Computed values

Crystal & System & Functional & Remark & Enthalpy relative to AbA BcB stacking [meV per unit cell] & Interlayer separation measured between the facing planes of atoms [Å] \\
\hline
WSSe homobilayer with atomic sequence S-W-Se-Se-W-S from the bottom, stacked midway between AbA BcB and AbA CaC & vertical pressure P$_{z}$ = 4 GPa, site labels in bottom-up order, uppercase anions & rev-vdW-DF2 & not checked against measurements; sensitive to the choice of valence shells & 37.91 & 2.994 \\